Computed values

Q: What does r2SCAN give for Ho₂SiO₄Te in Pbcm, no. 57?
A: The volume is 14 Å³ per atom.

Task: estimate the r2SCAN result for the (001) surface of Bi2CuO4 in P4/ncc.
Answer: ionization energy 4.9 eV

Task: estimate the derived from HSE06, and from the study of self-trapping (r2SCAN, with the carrier's self-interaction removed), with any spin-orbit correction result for Sc2TeO6 in P321.
Answer: computed band gap, with any spin-orbit shift, less the depth of the self-trapped hole's level 3.05 eV

Task: estimate the r2SCAN result for a (101̄0)-oriented Li₈HfO₆ surface in P6₃cm, no. 185 (remark: on (10−10), C next to Li, H to Li and O).
Answer: barrier to splitting gaseous CH4 in r2SCAN 0.80 eV, barrier to splitting adsorbed CH4 in r2SCAN 0.94 eV and transition-state energy for splitting CH4 in r2SCAN 0.80 eV

Task: estimate the LDA result for Mg₅BeAl₈Si₆C₁₅ in Cmcm, no. 63.
Answer: magnetic moment 0.0 μB per atom

Q: What does r2SCAN give for TiRhZn in P-3m1?
A: The bulk modulus is 172 GPa.

Task: estimate the HSE06 result for MnZn₂P₂ in P3̄m1, no. 164.
Answer: computed least direct gap 1.82 eV

Q: What does r2SCAN give for Ni₂Pt in P4/mmm, no. 123?
A: The volume is 12 Å³ per atom.

Task: estimate the r2SCAN result for PbLu5Y6O18 in P1.
Answer: volume 15 Å³ per atom

Task: estimate the derived from HSE06, and from the study of doping limits (r2SCAN+rVV10, against HSE06's band edges) result for Li₄CdGe₂TeS₆ in Cc, no. 9.
Answer: span between the two doping limits 0.62 eV

Q: What does r2SCAN+rVV10 give for a (130)-oriented dialuminum tritelluride surface in Cc, no. 9?
A: The surface energy is 0.5 J/m².

Task: estimate the HSE06 result for NaLi3TiTeSe3 in P212121.
Answer: computed band gap 2.7 eV